| Compound | Symmetry | Case | Method | Remark | Result | experiment |
|---|---|---|---|---|---|---|
| TcGa2Al | P42/mnm | (111) surface | PET-MAD, on structures that it relaxed and DFT didn't | on (111), next to Tc | dissociative adsorption barrier of gas-phase CH₄ (MLIP, on MLIP-relaxed structures) 0.34 eV; dissociation barrier of adsorbed CH₄ (MLIP, on MLIP-relaxed structures) 0.69 eV; MLIP transition-state energy for CH₄ dissociation on MLIP-relaxed structures 0.34 eV | - |
| AuRb₃ | Cmcm | - | r²SCAN+rVV10 | - | net magnetic moment μ 0.0 Bohr magnetons per atom | - |
| Cd₄Hg₂Au₂Pd₃ | Cmmm | - | r2SCAN | - | crystal density 12.77 g/cm3; atomisation energy per atom 2.49 eV per atom; total density of states (TDOS) at EF 0.321 per eV per atom | - |
| Ga₂MgTe₄ | I-4 | - | r²SCAN+rVV10 | - | volume per atom 32 Å³ per atom | - |
| PdBiO₄ | Cmmm | - | r2SCAN | - | incompressibility 172 GPa | - |
| Al₃YN₄ | Pmc2₁ | - | r2SCAN | - | volume per atom 12 Å³ per atom | - |
| AuLa₂Cs₃S₄ | P2₁/m | - | r²SCANh | - | volume per atom 35 Å³ per atom | - |
| ReW₂TaS₈ | Cm | - | vdW-DF3-opt2 | - | sliding barrier ΔE_slide 2.32 meV/Å^2 | - |
| GaOF | Pnma | - | r2SCAN | - | electron DOS mass 0.36 m₀; hole density-of-states effective mass 3.30 m₀; minimum CB to CB+1 separation ΔE_min around the CBM 1.76 eV; minimum directional electron effective mass 0.32 m₀; maximum directional electron effective mass 0.40 m₀; magnitude of the exchange splitting of the conduction band edge 0.00 eV | - |
| (100)-oriented Mo₂C surface | Pnnm | - | r2SCAN | - | workfunction 3.7 eV | Mo2C (phase not stated): work function 4.74 eV |
| Ca2WO5 | P21/c | - | r2SCAN | - | volume per atom 13 Å³ per atom | - |
| B₂O₃ | Ia-3 | - | r²SCAN, harmonic | - | frequency of the lowest-lying optic mode at the Brillouin-zone centre (r²SCAN, imaginary taken as negative) -87 cm⁻¹; highest q = 0 phonon frequency from the analytic part of the r2SCAN dynamical matrix 1523 cm⁻¹; r2SCAN minimum phonon frequency ω_min over cell-doubling modes (< 0 if imaginary) -71 cm⁻¹; frequency of the most unstable phonon mode from r2SCAN (negative, or 0 if all modes are stable) -87 cm⁻¹; highest lattice vibrational frequency from the r2SCAN meta-GGA 1608 cm⁻¹ | - |